Computed values

Calculations on Gd-substituted polar orthorhombic ZrO2 with Gd on 6.25% of cation sites and 1.56% of the O sites vacant to compensate it ((001) film, +2% biaxial strain, Zr30Gd2O63 SQS cell, homogeneous polarization switching with polar and spacer layers interchanged) with HSE06 on r2SCAN+rVV10 geometries (remark: 4f levels left out) yield a computed band gap (at the transition state) of 5.20 eV.
Calculations on TiO2 (rutile phase, 8-f.u. supercell, 1 Ti replaced with Sn) (film orientation: (110), biaxial strain: 0%, SG: C2/m) with DD-PBE0 on r2SCAN+rVV10 geometries (remark: not checked against measurements) yield a computed band gap of 3.21 eV.